Calculated properties

PBEsol+U+V (U and V by linear response) gives ZnV3O8 (Iba2) (element: V) a PBEsol+U+V band gap of 3.54 eV.